Simulation summary

When Cd in an interstitial position (Cdᵢ) in orthorhombic nickel monosilicide (NiSi) (space group Pnma) is calculated with RPBE on r²SCAN geometries (remark: not checked against measurements; it pushes an atom of Ni off its site), the solution energy of Cd relative to bulk Cd is 3.37 eV.
When Pt in an interstitial position (Ptᵢ) in hexagonal niobium disilicide (NbSi₂) (space group P6₂22) is calculated with r2SCAN (remark: not checked against measurements), the solution energy of Pt relative to bulk Pt is 2.15 eV.
When F trapped at a vacancy of Si in ZrSi2 (space group Cmcm) (the lowest of the inequivalent Si sites, F next to 2 Zr and 3 Si, including the vacancy's formation, F taken from HF with release of H2, removed Si referred to the pure element) is calculated with r2SCAN (remark: not checked against measurements), the dissolution energy neglecting zero-point vibrations is 0.84 eV and the ZPE-corrected solution energy is 0.77 eV.
We ran optB86b-vdW on r²SCAN geometries on a Cr-for-Nb substitution (CrNb) in cubic niobium(IV) carbide (NbC) (space group Fm-3m) (chemical potentials bounded by the elemental phases or spontaneous vacancy formation, competing compounds not considered) (remark: not checked against measurements) and found that its Cr impurity formation energy in the Nb-rich limit, referenced to bulk Cr is 0.75 eV and its Cr impurity formation energy in the C-rich limit, referenced to bulk Cr is 0.63 eV.
We ran HSE06 on r²SCAN geometries on an interstitial Ag atom in phosphosilicate glass with P/Si ratio 1/8 (total charge -1, EF halfway between the band edges, sample mean over cells with the metal at each cell's lowest-energy site) (remark: not checked against measurements; the glass is a bond-switching model) and found that its solution energy referenced to the isolated Ag atom is 1.50 eV.
We ran r2SCAN on I trapped at a vacancy in cubic aluminium (Al) (space group Fm-3m) (I coordinated by 12 Al, vacancy formation energy included, I from HI releasing H₂) (remark: not checked against measurements) and found that its dissolution energy neglecting zero-point vibrations is 3.36 eV and its ZPE-corrected solution energy is 3.37 eV.
We ran PBEsol on rescaled r²SCAN geometries on C trapped at a vacancy of B in hexagonal tantalum diboride (TaB₂) (space group P6/mmm) (C coordinated by 3 B, vacancy formation energy included, referenced to diamond and elemental B) (remark: not checked against measurements; the real crystal is probably full of vacancies, unlike this ideal one) and found that its dissolution energy neglecting zero-point vibrations is 2.83 eV.
We ran PBEsol on r²SCAN geometries on a Ga-for-W substitution (GaW) in trigonal tungsten hemicarbide (W₂C) (space group P-31m) (chemical potentials bounded by the elemental phases or spontaneous vacancy formation, competing compounds not considered) (remark: not checked against measurements) and found that its Ga impurity formation energy in the W-rich limit, referenced to bulk Ga is 1.67 eV and its Ga impurity formation energy in the C-rich limit, referenced to bulk Ga is 1.57 eV.
We ran optB86b-vdW on r²SCAN geometries on a Mn-for-Si substitution (MnSi) in cubic nickel disilicide (NiSi₂) (space group Fm-3m) (chemical potentials bounded by the elemental phases or spontaneous vacancy formation, competing compounds not considered) (remark: not checked against measurements) and found that its Mn impurity formation energy in the Ni-rich limit, referenced to bulk Mn is -0.53 eV and its Mn impurity formation energy in the Si-rich limit, referenced to bulk Mn is -0.04 eV.
We ran DD-PBE0 on r²SCAN geometries on an extra Co atom in silicon-rich hydrogenated amorphous silicon nitride (SiN:H) with 13% H (charge +3, Fermi level at mid-gap, mean over cells' lowest sites) (remark: not checked against measurements; the glass is a bond-switching model; charge or spin leaves the guest in some cells; an electronic state is unsure; this method may prefer other sites) and found that its solution energy referenced to the isolated Co atom is 1.33 eV.
We ran optB86b-vdW on r²SCAN geometries on a vanadium-for-Ta substitution in hexagonal tantalum(III) nitride (TaN) (space group P-62m) (most stable of the symmetry-inequivalent sites, chemical-potential limits from the pure elements or the onset of spontaneous vacancies, other compounds neglected) (remark: not checked against measurements; may not be converged with the cell's size) and found that its V impurity formation energy in the Ta-rich limit, referenced to bulk V is 0.41 eV and its V impurity formation energy in the N-rich limit, referenced to bulk V is -2.27 eV.
When a single interstitial Co atom in a-Ta₃N₅ (total charge +3, EF halfway between the band edges, sample mean over cells with the metal at each cell's lowest-energy site) is calculated with r²SCAN+rVV10 on r²SCAN geometries (remark: not checked against measurements; a learned potential made the glass; the glass settled further in some cells), the solution energy referenced to bulk Co is -0.84 eV and the solution energy referenced to the isolated Co atom is -5.73 eV.
When a single interstitial Ni atom in a-Y₂O₃ (total charge +3, EF halfway between the band edges, sample mean over cells with the metal at each cell's lowest-energy site) is calculated with DD-PBE0 on r²SCAN geometries (remark: not checked against measurements; a learned potential made the glass; the glass settled further in some cells), the solution energy referenced to the isolated Ni atom is -1.25 eV.
When C trapped at a vacancy of Mo in hexagonal molybdenum monophosphide (MoP) (space group P-6m2) (C coordination: 3 P + 1 Mo, vacancy E_f included, C ref.: CH₄ with H₂ evolved, Mo ref.: pure element) is calculated with r²SCAN+rVV10 on rescaled r²SCAN geometries (remark: not checked against measurements), the dissolution energy neglecting zero-point vibrations is 5.78 eV and the E_sol incl. r2SCAN ZPE is 5.24 eV.
We ran RPBE on r²SCAN geometries on Al on Ni's site in Ni3Si (space group Pm-3m) (rich limits set by the pure elements or spontaneous vacancies, ignoring other compounds) (remark: not checked against measurements) and found that its Al impurity formation energy in the Ni-rich limit, referenced to bulk Al is -0.45 eV and its Al impurity formation energy in the Si-rich limit, referenced to bulk Al is -1.01 eV.
We ran PBEsol on r²SCAN geometries on an extra Ir atom in amorphous TiSi2O6 (charge +1, Fermi level at mid-gap, mean over cells' lowest sites) (remark: not checked against measurements; a learned potential made the glass) and found that its solution energy referenced to bulk Ir is 3.19 eV and its solution energy referenced to the isolated Ir atom is -5.18 eV.
When a Ge-for-Si substitution (GeSi) in cubic trimolybdenum silicide (Mo₃Si) (space group Pm-3n) (chemical potentials bounded by the elemental phases or spontaneous vacancy formation, competing compounds not considered) is calculated with RPBE on r²SCAN geometries (remark: not checked against measurements), the Ge impurity formation energy in the Mo-rich limit, referenced to bulk Ge is -0.52 eV and the Ge impurity formation energy in the Si-rich limit, referenced to bulk Ge is 0.70 eV.
We ran r2SCAN on a single Ag impurity atom in H-free SiOC glass with 9% C (charge state 0, averaged over the lowest-energy site in each cell) (remark: not checked against measurements; the glass is a bond-switching model) and found that its solution energy referenced to bulk Ag is 2.55 eV and its solution energy referenced to the isolated Ag atom is -0.33 eV.
When a Zr-for-Al substitution (ZrAl) in cubic scandium trialuminide (Al₃Sc) (space group Pm-3m) (chemical potentials bounded by the elemental phases or spontaneous vacancy formation, competing compounds not considered) is calculated with RPBE on r²SCAN geometries (remark: not checked against measurements), the Zr impurity formation energy in the Al-rich limit, referenced to bulk Zr is 0.98 eV and the Zr impurity formation energy in the Sc-rich limit, referenced to bulk Zr is 0.40 eV.
We ran optB86b-vdW on r²SCAN geometries on an In-for-Mo substitution (InMo) in hexagonal molybdenum monocarbide (MoC) (space group P-6m2) (remark: not checked against measurements) and found that its defect formation energy of dissolved In, chemical potentials fixed by bulk In and bulk Mo is 5.23 eV.
When interstitial Ar in Ni2Si (space group Pnma) (most stable site, Ar taken from Ar gas) is calculated with RPBE on rescaled r²SCAN geometries (remark: not checked against measurements; the whole cell distorts with the interstitial, so it may depend much on the cell's size; the small cell strains the interstitial, raising its energy), the dissolution energy neglecting zero-point vibrations is 10.61 eV and the E_sol incl. r2SCAN ZPE is 10.65 eV.
When an excess Mo atom in BPSG with B:P:Si = 3:2:14 (charge state 0, averaged over the lowest-energy site in each cell) is calculated with r2SCAN (remark: not checked against measurements; the glass is a bond-switching model), the solution energy referenced to bulk Mo is 2.75 eV and the solution energy referenced to the isolated Mo atom is -2.86 eV.
We ran optB86b-vdW on r²SCAN geometries on interstitial Re in TiB2 (space group P6/mmm) (remark: not checked against measurements; may not be converged with the cell's size; it pushes an atom of B off its site) and found that its solution energy of Re relative to bulk Re is 12.72 eV.
We ran optB86b-vdW on r²SCAN geometries on vanadium in an interstitial position in orthorhombic molybdenum mononitride (MoN) (space group Pnma) (remark: not checked against measurements; the perfect host can distort, which makes this less sure) and found that its solution energy of V relative to bulk V is 4.65 eV.